| formula | case | method | remark | shortest bond length Hf-O [Å] | longest bond length Hf-O [Å] | bond length Hf-F [Å] | bond length Hf-O (to the adsorbate) [Å] |
|---|---|---|---|---|---|---|---|
| amorphous HfO2 surface with F at an areal density of 6.7 atoms/nm² | surface Hf atom (bonded to 5 O and F, and to O of the adsorbate; 3.9 Å below the adsorbate-free surface's top heavy atom; one of 2 alike) beside adsorbed atomic O, surface coverage 0.84 nm⁻² | r2SCAN+rVV10 | one small patch, and a learned potential made the glass; the surface is metastable, as it has a lower form; a bond of the surface opens | 2.06 | 2.27 | 2.25 | 2.15 |